First-principles data

Compound  Symmetry  System  Method  Result
ordered Mg$_{0.5}$Cd$_{0.5}$B$_2$  Pmmm  -  OFR2  density of states within about 0.4 eV of the Fermi level 0.208 states/eV per atom; energy of mixing from MgB2 and CdB2 in the P6/mmm structure 16.42 meV/atom
Ni$_7$Ge$_4$  P$\bar{6}$m2  neutral Ni-on-Ge antisite (Ni$_{\mathrm{Ge}}$) (10-fold site), 33-atom cell  MVS  density of states within about 0.4 eV of the Fermi level 0.589 states/eV per atom
tetragonal cesium strontium chloride (100)  -  15.5 Å film  r²SCAN  ionization potential 7.10 eV
Ti$_2$Se$_3$ (010)  P2$_1$/m  5.3 Å film  GGA-PBEsol  density of states within about 0.2 eV of the Fermi level 0.683 states/eV per atom
MgCd$_3$S$_2$Se$_2$ (11$\bar{2}$0)  R3m  8.4 Å film  r2SCAN+D3(BJ)-ATM  electron affinity 3.96 eV
PdTe2  P-3m1  Be substituting for Pd, 1 in 9  r2SCAN+SOC  density of states within about 0.4 eV of the Fermi level 0.447 states/eV per atom
ordered La$_4$Ge$_{2.5}$Sn$_{0.5}$  I$\bar{4}$  -  GGA-PBEsol  density of states within about 0.4 eV of the Fermi level 0.622 states/eV per atom
WC-type tungsten mononitride  -  Al substituting for W (Al$_{\mathrm{W}}$), 1 in 18  r²SCAN  substitution energy -1.99 eV